PBEsol run on α-cristobalite SiO2(101) with 4.9 single silanols per nm², band of the O-H stretch of weakly hydrogen-bonded OH bonded to Mo and Si (one mode per cell) at the reacting site after the step O-MoOCl3* + H → O-MoOCl2* + HCl (earlier: MoOCl4 binds at O-H and loses Cl as HCl), 1.6 nm² cell (remark: not checked against measurements; the product may have lower forms) finished: infrared intensity (per cell, field normal to the surface) = 1.8 km/mol
ωB97X-D3(BJ) run on gas-phase ligand exchange B(CH3)3 + Si(CH3)3(N(CH3)2) → B(CH3)2(N(CH3)2) + Si(CH3)4 finished: activation entropy at 298 K and 1 bar (from separated reactants, singlet path) = -231.3 J/(mol K), zero-point contribution to the activation enthalpy (from separated reactants, singlet path) = 17.3 kJ/mol
PBEsol on rescaled r2SCAN geometries run on niobium nitride (Nb2N) (P-31m), F bound to the Nb vacancy, F coordination: 3 Nb + 3 N, incl. E_f of the Nb vacancy, μ_F from F2(g), μ_Nb from elemental Nb (remark: not checked against measurements) finished: solution energy (without zero-point energy) = 0.26 eV, solution energy (with zero-point energy from r2SCAN) = 0.29 eV
PBEsol ΔSCF on r2SCAN+rVV10 geometries run on O-covered Ir(111) (0.25 ML, fcc sites, 2×2), Cl atom (bonded to Ir of the surface; one of 3 alike) of reacted SnCl4 (split into ClSn (on Ir) and 3 × Cl (on Ir)), surface concentration Γ = 0.98 nm⁻² (remark: its lab check passed, but had no case like this; other products may be lower) finished: core-level Cl 2p3/2 binding energy (from the Fermi level, calibrated to one measured line) = 197.46 eV
RPBE//r2SCAN+rVV10 run on hydroxylated MgO(111) (bridging OH coverage 13.1 nm⁻²), reaction O-H* + TiCl4 → O-TiCl3* + HCl (first ligand exchange), A = 0.91 nm² per surface cell (remark: not checked against measurements) finished: adsorption energy before reaction (negative if bound) = 0.27 eV, reaction energy (from the separated reactants to the separated products) = -0.54 eV, reaction energy (from the separated reactants to the adsorbed products, before desorption) = -0.62 eV, desorption energy of the gaseous product = 0.08 eV
ωB97M-V/C-PCM//B3LYP-D4 run on the aqueous cleavage of the Al-As bond of Al(OH)2(H2O)-AsH2 (a cluster model of AlAs) by H3PO4, 3 further explicit waters, etchant at 1 mol/L, a path on which the metal first binds the new group (remark: this method missed its lab check; in ωB97M-V/SMD it lies below a neighboring minimum, so is no barrier from that side; includes the metal's uptake of water; the metal may hold too few waters) finished: Gibbs energy of the fourth transition state relative to the separated reactants (Al-As breaks, 25 °C) = -67.8 kJ/mol
transition-state theory on HSE06-D3(BJ)//r2SCAN+rVV10 run on adsorbate-free amorphous HfO2, etch step SOCl2(g) → Cl (on 1 Hf) + SOCl (on 1 Hf and 1 O), with the surface's O-Hf formed, and Hf-O parted (SOCl2 breaking its S-Cl bond), surface area of 1.19 nm² per cell (remark: not checked against measurements; one patch of a glass that a learned potential made) finished: log10 of the rate constant of crossing the barrier in s⁻¹ (from the adsorbed state, 25 °C) = 5.5, log10 of the rate constant of crossing the barrier in s⁻¹ (from the adsorbed state, 250 °C) = 8.3, log10 of the rate constant of crossing the barrier in s⁻¹ (from the adsorbed state, 600 °C) = 9.8
r2SCAN+rVV10 run on 4H-SiC(11-20) (rest of the surface covered with H), reaction SiH3CH3(g) → SiH2CH3* + H* (dissociative adsorption; SiH2CH3 goes to the C atom and H to the Si atom) at two bonded surface atoms (bare Si and bare C), in-plane supercell area of 1.07 nm² finished: zero-point correction to the activation barrier (from the adsorbed state) = 0.02 eV, zero-point correction to the transition-state energy (relative to the separated reactants) = 0.05 eV, zero-point correction to the adsorption energy before reaction = 0.03 eV, zero-point correction to the reaction energy (from the separated reactants to the product) = 0.14 eV
r2SCAN on HSE06 geometries run on wurtzite AlN, Li–Li defect pair (LiAl–LiAl), charge -1, spin 1/2, about C1 symmetry, nucleus: N with 1 N at 1.40 Å, 2 Al at 1.93 to 1.94 Å and 1 Li at 2.03 Å, 1.4 Å from the atom with the most spin (remark: the ground state is unsure; in a test radical the isotropic part was over 25% off the all-electron value) finished: isotropic ¹⁴N hyperfine coupling a = 24.2 MHz, axial ¹⁴N hyperfine coupling b (A∥ = a + 2b) = 19.6 MHz
r2SCAN on HSE06 geometries run on α-Al2O3 (R-3c), Pd substitutional on Al (PdAl), charge 0, spin 1/2, about C1 symmetry, nucleus: O with 4 Al at 1.83 to 2.01 Å, 4.24 Å from the atom with the most spin finished: quadrupole coupling eQVzz/h of ¹⁷O = 2.07 MHz, net spin on the atom (in its Voronoi cell) = 0.008 electrons
HSE06 on r2SCAN geometries run on amorphous Ga-Zn-O with Ga:Zn = 5:1, Ga atom (bonded to 5 O at 1.87 to 2.12 Å), defect-free, melt-quenched sample 5 (remark: such values missed their lab check; a learned potential made the glass) finished: quadrupole coupling C_Q of ⁷¹Ga = -14.6 MHz
HSE06 on r2SCAN geometries run on AlAs (F-43m) with O on 6.25% of the As sites (1.4×10²¹ cm⁻³), periodic array of neutral dopants, at the undoped r2SCAN lattice, site symmetry 3m, no spin-orbit coupling (remark: not checked against measurements) finished: magnetic moment per dopant = 1 μB, magnetic moment on O = 0.05 μB, magnetic moment on O's neighbors = 0.16 μB
PBE0-D3(BJ)/SMD//B3LYP-D4 run on aqueous oxidation of the Si-Si bond of SiH-Si at a corner of a ten-atom cage cut from silicon and capped with H, as on a (111) face (a cluster model of silicon) by peracetic acid with HF, 3 additional explicit water molecules, 1 M preassociated etchant, stepwise oxidation (remark: this method missed its lab check) finished: Gibbs energy of the reactant complex relative to the separated reactants (25 °C) = 19.1 kJ/mol, Gibbs energy of the intermediate relative to the separated reactants (adduct, 25 °C) = 101.5 kJ/mol, Gibbs energy of the second transition state relative to the separated reactants (Si-O forms, Si-Si breaks, O-O breaks and H transfer, 25 °C) = 105.3 kJ/mol, Gibbs energy of the product complex relative to the separated reactants (25 °C) = -421.9 kJ/mol
optB88-vdW//rev-vdW-DF2 run on dissociation of adsorbed SiH2I2 into SiH2I* and I* on Si-terminated WSi2(112) (tetragonal phase) bearing 9.6 CO per nm², in-plane cell area 1.24 nm² (remark: not checked against measurements; the surface itself rearranges; the layer rearranges into a lower form than its reference; an adsorbed state may be short-lived; the layer has a lower arrangement that the search missed; the search may have missed a lower arrangement of the layer; may include a further rebuilding of the surface; the layer is metastable) finished: reaction energy (each species adsorbed separately) = -1.49 eV
rev-vdW-DF2 run on CN adsorbed on the θ-phase CuAl2 (101) surface, Al/Cu-terminated, in-plane cell area 1.41 nm² (remark: the surface itself rearranges) finished: work function (4.3 per nm²) = 4.75 eV, mean Bader charge per adsorbate (4.3 per nm²) = -1.03 e
r2SCAN on r2SCAN+rVV10 geometries run on hydroxylated m-ZrO2(001) at a bridging OH coverage of 7.5 nm⁻², surface Zr atom (bonded to 6 O, and to N of the adsorbate; 1.0 Å below the adsorbate-free surface's top heavy atom) beside the adsorbed product of the step O-H* + Ta(NtBu)(NEt2)3 → O-Ta(NtBu)(NEt2)2* + HNEt2, surface concentration Γ = 0.93 nm⁻² (remark: the product may have lower forms) finished: Bader charge of Zr (ground state) = 2.64 e, Bader charge of Zr (with the core hole, counting its charge) = 2.65 e
HSE06 run on rutile GeO2 (P42/mnm), Si–Al defect pair (SiGe–AlGe), charge-state-specific ground-state geometry (remark: not checked against measurements) finished: lowest principal value of the elastic dipole (positive if it expands the crystal) (charge -1, Fermi level at the valence band top) = -10.8 eV, middle principal value of the elastic dipole (positive if it expands the crystal) (charge -1, Fermi level at the valence band top) = -8.1 eV, highest principal value of the elastic dipole (positive if it expands the crystal) (charge -1, Fermi level at the valence band top) = -5.3 eV
PBEsol run on diffusion of the interstitial H along the Σ7 (321)[-111] symmetric tilt grain boundary in diamond-cubic Si, charge state of the defect: 0 (remark: not checked against measurements; a filled level lies in the conduction band, so the defect's own charge may not be the cell's) finished: migration barrier in the easiest direction minus the bulk's = 0.39 eV, migration barrier in the easiest direction minus the bulk's, plus the segregation energy = -0.34 eV
r2SCAN+rVV10//rev-vdW-DF2 run on reaction Ru(dmbd)(CO)3* → Ru(CH3C(CH)C(CH2)CH3)(CO)3* + H* on Ru(0001) precovered with 10.1 H per nm², 1.59 nm² cell, dmbd: 2,3-dimethylbutadiene (remark: the same calculation in rev-vdW-DF2 missed its lab check on clean surfaces' barriers; a ligand is bound by another atom than usual; the search may have missed a lower arrangement of the layer) finished: activation barrier from the adsorbed reactant = 0.67 eV
r²SCAN run on amorphous In-Zn-O with In:Zn = 2:1, In atom (bonded to 6 O at 2.12 to 2.23 Å), defect-free, melt-quenched sample 6 (remark: such values missed their lab check, which had only other elements; a learned potential made the glass) finished: quadrupole coupling C_Q of ¹¹⁵In = -111 MHz, field-gradient asymmetry η = 0.50
r²SCAN run on strontium and tungsten co-doped HfO2, monoclinic P21/c polymorph, 6.25% and 6.25% of cation sites respectively, relaxed lattice parameters and positions (zero stress), one Hf28Sr2W2O64 SQS, no configurational averaging (remark: not checked against measurements) finished: shortest edge of the pseudocubic cell = 5.143 Å, middle edge of the pseudocubic cell = 5.205 Å, longest edge of the pseudocubic cell = 5.319 Å
ωB97M-V//r2SCAN+rVV10 run on (01-12) surface of α-AlF3 at its hexacoordinate site, reaction Al(PMe3)2* + 3 F* → Al vacancy + AlF3(PMe3)2(g) at a top Al atom (originally bonded to 6 F), surface area of 1.92 nm² per cell (remark: not checked against measurements; a state may be metastable) finished: desorption energy of the etch product = 4.40 eV
RPBE//rev-vdW-DF2 run on the reaction AlH(CH3)2* → Al(CH3)2* + H* on Al/Co-terminated CoAl(110) precovered with 14.3 Al per nm², 0.91 nm² cell finished: energy of the transition state relative to the gas-phase reactant = -1.02 eV, energy of the transition state less that on the clean surface, both relative to the gas = 0.77 eV
HSE06 ΔSCF on r2SCAN+rVV10 geometries run on clean (10-10)-oriented GaN surface, surface Ga atom (bonded to 3 N, and to N of the adsorbate; level with the adsorbate-free surface's top heavy atom) beside intact adsorbed pyridine, surface concentration Γ = 1.01 nm⁻² (remark: its lab check passed, but had no case like this; its calibration, in a metal, may not carry over) finished: core-level Ga 2p3/2 binding energy (from the vacuum level of the adsorbate-free surface, calibrated to one measured line) = 1121.89 eV
r2SCAN ΔSCF on r2SCAN+rVV10 geometries run on amorphous InGaZnO4 with 6.9 OH per nm², surface O atom (bonded to Zn and Ga, and to Al of the adsorbate; 1.0 Å below the adsorbate-free surface's top heavy atom) beside the adsorbed product of the step O-H* + O-AlMe(OiPr)* → (O)2Al(OiPr)* + CH4 (earlier: AlMe2(OiPr) monomer binds at O-H and loses Me as CH4), coverage 0.86 per nm² (remark: its lab check passed, but had no case like this; one small patch, and a learned potential made the glass; the surface is metastable, as it has a lower form; the product may have lower forms) finished: core-level O 1s binding energy (from the vacuum level of the adsorbate-free surface, calibrated to one measured line) = 535.34 eV, core-level O 1s binding-energy shift (relative to the substrate's own line) = 0.79 eV, initial-state part of the O 1s shift (relative to the substrate's own line) = -0.13 eV, final-state (screening) part of the O 1s shift (relative to the substrate's own line) = 0.92 eV
r2SCAN on HSE06 geometries run on bixbyite In2O3 (Ia-3), C on O's site, charge +3, spin 1/2, about C1 symmetry, nucleus: In with 3 O at 2.01 to 2.32 Å and 1 C at 2.12 Å, with the most spin (remark: this charge is never the stable one) finished: quadrupole coupling eQVzz/h of ¹¹⁵In = 308 MHz, net spin on the atom (in its Voronoi cell) = 0.232 electrons
HSE06 on r2SCAN geometries run on amorphous In-Zn oxide (In:Zn = 1:2), Zn atom (bonded to 4 O at 1.90 to 2.00 Å), defect-free, quenched sample 6 (remark: such values missed their lab check; a learned potential made the glass) finished: quadrupole coupling C_Q of ⁶⁷Zn = 25.3 MHz
binary-encounter-Bethe (BEB) theory on G0W0 levels//ωB97X-D3(BJ) run on gaseous SnCl2(OtBu), name: (tert-butoxo)dichlorotin (remark: this method missed its lab check) finished: peak total electron-impact ionization cross section = 23.8 Å²
RPBE on rescaled r2SCAN geometries run on Al (Fm-3m), free-standing [111] nanowire (d = 2.41 nm), 199 atoms per period (remark: not checked against measurements) finished: excess energy over the bulk crystal (0 K) = 0.156 eV/atom, excess energy per nominal surface area (0 K) = 0.91 J/m²
DD-PBE0 on HSE06 geometries run on rutile TiO2 (P42/mnm), vanadium (V, which isn't a vacancy) on Ti's site, charge -1, spin 1, about D2h symmetry, nucleus: Ti with 6 O at 1.92 to 2.02 Å, 3.54 Å from the atom with the most spin, mean of 4 alike (remark: hardly checked against measurements for such a metal) finished: isotropic ⁴⁷Ti hyperfine coupling a = -0.70 MHz, axial ⁴⁷Ti hyperfine coupling b (A∥ = a + 2b) = -0.22 MHz
r2SCAN on HSE06 geometries run on diamond (C), Be–Be defect pair (BeC–BeC), charge 0, spin 1, about C3v symmetry, nucleus: C with 3 C at 1.51 to 1.52 Å and 1 Be at 1.77 Å, with the most spin, mean of 3 alike (remark: in a test radical the isotropic part was over 25% off the all-electron value) finished: isotropic ¹³C hyperfine coupling a = 43.3 MHz, axial ¹³C hyperfine coupling b (A∥ = a + 2b) = 15.8 MHz
PBE0-D3(BJ)/SMD//B3LYP-D4 run on Si-N cleavage reaction in silicon nitride wet etching by aqueous OH⁻ (model cluster SiF3-N(SiH3)2), 2 additional explicit water molecules, 1 M etchant, associative mechanism (remark: this method missed its lab check; the change with temperature is unreliable; ωB97M-V's Si-N barriers are far below those from measured etch rates) finished: log10 of the Eyring rate per bond in s⁻¹ (80 °C, 1 mol/L of etchant) = 2.3